Calculated properties

crystal & symmetry & case & functional & remark & result \\
\hline
As$_2$Be$_2$Ge$_2$SnTe & #115 & - & r2SCAN+rVV10 & - & density 5.17 g/cm^3; signed distance to the hull of all other phases (positive above) 78 meV atom⁻¹; cohesive energy per atom 3.66 eV/atom \\
Ga5GeBiAs3 & Cm & (71-2) surface & DFT (r2SCAN) & - & surface formation energy 0.64 J/m2 \\
N$_{11}$Zr$_9$ & #10 & - & DFT (r2SCAN) & - & ΔE$_f$ -1.76 eV/atom \\
(0001)-oriented alpha-gallium oxide surface & #167 & - & DFT (r2SCAN) & - & ionisation energy 6.99 eV \\
GaITe & #14 & - & DFT (r2SCAN) & - & ΔE$_f$ -0.52 eV/atom \\
Li4MoO5 & P-1 & (010) surface & r2SCAN+U & - & surface formation energy 0.58 J/m2 \\
(041)-oriented B$_2$Cr$_3$ surface & #65 & - & DFT (r2SCAN) & - & surface formation energy 2.72 J/m2 \\
P$_3$RbSi$_5$ & #59 & - & hybrid DFT (HSE06) & - & calculated direct gap E$_g$^dir 0.91 eV \\
AcCu7W8O32 & C2 & - & r2SCAN+U & - & density 7.93 g/cm^3; signed distance to the hull of all other phases (positive above) 43 meV atom⁻¹; N(E$_F$) 0.19 per eV per atom \\
KPd2Ge & P63/mmc & - & DFT (r2SCAN) & - & calculated energy gap 0.00 eV \\
Mg(OH)F & Pnma & - & DFT (r2SCAN) & - & calculated direct gap E$_g$^dir 5.73 eV \\
trivanadium tetrasulfide & #12 & - & hybrid DFT (HSE06) & - & calculated energy gap 0.34 eV \\
sodium tellurate & #60 & - & DFT (r2SCAN) & - & magnetization M 0.00 μB/atom \\
F$_9$V$_2$ & #9 & - & r2SCAN+U+rVV10 & - & shear modulus 17 GPa; modulus of elasticity in tension 41 GPa \\
Co$_3$Ta$_2$V & #194 & - & DFT (r2SCAN) & the magnetic order is undecided & energy of the lowest non-ferromagnetic order relative to the ferromagnetic state 2 meV per magnetic atom \\
LuAP & #194 & - & DFT (r2SCAN) & - & volume 11.3 Å³ per atom \\
Fe$_2$ScTa & #225 & - & DFT (r2SCAN) & - & density 9.71 g/cm^3; signed distance to the hull of all other phases (positive above) 133 meV atom⁻¹; cohesive energy per atom 5.32 eV/atom; N(E$_F$) 0.36 per eV per atom \\
AlO$_3$Ti$_6$ & #194 & - & DFT (r2SCAN) & - & density 4.85 g/cm^3; signed distance to the hull of all other phases (positive above) 23 meV atom⁻¹; cohesive energy per atom 5.86 eV/atom; N(E$_F$) 0.25 per eV per atom \\
Nb$_2$S$_7$Zr & #11 & - & r2SCAN+rVV10 & - & density 4.02 g/cm^3; signed distance to the hull of all other phases (positive above) 37 meV atom⁻¹; cohesive energy per atom 5.38 eV/atom; N(E$_F$) 0.25 per eV per atom \\
Ca10CoCr9O40 & I-4m2 & - & r2SCAN+U & the magnetic order is undecided & magnetization M 0.05 μB/atom \\
Au$_2$Hf$_2$N & #164 & - & DFT (r2SCAN) & - & shear modulus 52 GPa; modulus of elasticity in tension 142 GPa \\
MnIn17Ga18As35S & Pm & - & r2SCAN+rVV10 & - & volume 25.1 Å³ per atom \\
HO$_2$Tl & #36 & - & the RPA on parting layers (on PBEsol's orbitals, with r2SCAN+rVV10's spacing and relaxation) & - & E$_{exf}$ (RPA) 44.9 meV/Å^2 \\
ramsdellite titanium dioxide & - & O vacancy defect (VO) & the study of a defect in HSE06 (with r2SCAN's lattice and size correction) & - & depth of the deepest anion vacancy level from the nearest band edge (HSE06) 0.62 eV \\